compound, symmetry, system, theory, expansion normal to the fault [Å]
gallium arsenide, F-43m, "shifted (110) antiphase boundary, after in-plane rigid-body translation from the ideal configuration", r2SCAN, 0.356